Computed values

At the DFT-PBEsol level, a substitutional oxygen impurity at the nitrogen site (ON) (next to 6 Ti) in Zr2Ti3N5 in No. 166 (20% O substitution) shows a density of states within about 0.4 eV of the Fermi level of 0.443 states/eV per atom.
At the PET-OMat-S (machine-learned potential) level, AgCuAl in No. 12 shows a lowest optical phonon at the zone centre (negative if imaginary) of 44.85 cm⁻¹.
At the optB88-vdW level, RhNiAl2 in P4/mmm shows a density of states within about 0.2 eV of the Fermi level of 0.409 states/eV per atom and a mean Fermi velocity of 4.933 10⁵ m/s.
According to DFT-PBEsol, the (110) surface of MgCdSe2 in I-42d (17.0 Å film) has an electron affinity of 4.26 eV.
At the DFT-HSE06 level, a (111) film of CaF2 (about 9 Å thick, with Cl for the outermost F) shows an ionization potential of 9.56 eV.
According to PET-OMat-S+D3(BJ) (machine-learned potential), a (11-20)-oriented surface of In2Al3P4As in No. 160 (6.0 Å slab) has a surface energy of 0.96 J/m².
According to PBE+D3(BJ), a two-dimensional (2D) nanosheet of MgZnCl4 in No. 12 (number of layers: 2) has a cleavage energy of 0.21 J/m².
At the DFT-PBE level, a neutral nitrogen vacancy defect (VN) (site 2 of 6) in ScAl5N6 in No. 8 (periodic cell with 36 atoms) shows a net spin moment of the cell of 1 μB and a largest spin moment on one atom of 0.238 μB.
At the DFT-PBE level, a (010)-oriented surface of Nb3CN2 in No. 71 (8.8 Å slab) shows a density of states within about 0.2 eV of the Fermi level of 0.498 states/eV per atom.
According to DFT-PBEsol, the (010) surface of FeB-type YNi in Pnma (6.1 Å film) has a surface energy of 1.44 J/m².
According to PBE+D3(BJ), a substitutional phosphorus impurity at the selenium site (PSe) in W4S7Se in No. 156 (site fraction 1/4) has a lattice constant a of 3.172 Å, a lattice constant c of 24.21 Å, a mean distance from the doped site to its 3 nearest neighbours of 2.411 Å and a change in volume per atom of -0.774 %.
At the DFT-PBE level, GaSc2AlO6 in No. 146 shows a volume of 10.6 Å³ per atom.
According to DFT-PBEsol, Pt2Bi3Sb in No. 148 has a lowest optical phonon at the zone centre (negative if imaginary) of 43.09 cm⁻¹.
According to DFT-r2SCAN, the neutral tin self-interstitial (Sn_i) in SnGe2Si3N8 in No. 6 (periodic cell with 42 atoms) has a calculated widest gap near the Fermi level of 2.024 eV and a calculated gap between filled and empty levels of 2.024 eV.
According to DFT-r2SCAN, KTiZrSnO6 in No. 8 (remark: doubtful: the average over energy may be far from the value at the Fermi level itself, and can even change the other way) has a density of states within about 0.4 eV of the Fermi level of 0.246 states/eV per atom.
According to PBE+D3(BJ), Hf3ZrSe8 in P2/m has a lattice constant a of 6.070 Å, a lattice constant b of 7.441 Å and a lattice constant c of 6.445 Å.
At the PET-OMat-S (machine-learned potential) level, Zn5Se4Te in No. 160 shows an energy of formation of -0.65 eV per atom.
At the PET-OMAD-S+D3(BJ) (machine-learned potential) level, B1 SrSe shows a longitudinal speed of sound in a polycrystal of 4.356 km/s, a transverse speed of sound in a polycrystal of 2.463 km/s and an elastic Debye temperature of 266.9 K.
At the DFT-PBE level, Al3In5N8 in Cm shows an energy of mixing from InN and AlN in the P63mc structure of 48.85 meV/atom.
According to HSEsol, a sheet of PbSO3 has an electron affinity of 1.64 eV.
According to DFT-PBEsol, a (010)-oriented surface of monoclinic NbTe2 in No. 12 (5.4 Å slab) has a density of states within about 0.2 eV of the Fermi level of 0.700 states/eV per atom.
According to DFT (LDA), WMoO6 in No. 99 (remark: doubtful) has a calculated widest gap near the Fermi level of 0.260 eV.
At the PET-OMat-S (machine-learned potential) level, Pd2GeSi in No. 11 shows an energy of formation of -0.49 eV per atom.
According to DFT-PBEsol, a (100)-oriented surface of TiPtSi2 in No. 31 (4.0 Å slab) has a work function of 4.68 eV.
At the DFT-r2SCAN level, a (11-20)-oriented surface of HfSe in No. 187 (8.7 Å slab) shows a mean distance to the nearest neighbour of 2.665 Å, a distance between the film's outermost nuclei of 7.549 Å and a shortest distance between two atoms of 2.629 Å.
At the DFT-PBE level, RbKHgO2 in No. 63 (remark: doubtful: it includes the strain energy of another functional's geometry) shows an energy of formation of -1.03 eV per atom.
According to DFT-PBEsol, a (001)-oriented surface of NaCl-type BaO (11.2 Å slab) has a surface energy of 0.35 J/m².
According to PET-OMat-S (machine-learned potential), Zr3Sn3N8 in No. 166 has a bulk modulus of 169 GPa.
At the rev-vdW-DF2 level, a neutral tellurium vacancy defect (VTe) in WMoSe2Te2 in No. 187 (24-atom supercell, elemental reference states) shows a defect formation energy of 2.28 eV.
At the DFT-PBE level, the neutral silicon self-interstitial (Si_i) in Ge3Si3N8 in No. 146 (28-atom supercell, elemental reference states) (remark: doubtful: it includes the strain energy of another functional's geometry) shows a defect formation energy of 6.78 eV.
According to DFT-PBE, a neutral phosphorus vacancy defect (VP) in BP in No. 119 (biaxial ε_∥ = +1.6% on (001), 32 atoms/cell) has a calculated widest gap near the Fermi level of 0.659 eV and a calculated gap between filled and empty levels of 0.000 eV. Measurements on undoped BP (adamantine, F-43m) find a band gap of 2.0 eV (300 K).
According to r2SCAN+D3(BJ)-ATM, MgZn2Si3N6 in P31m has a mean electron mass of 0.28 electron masses.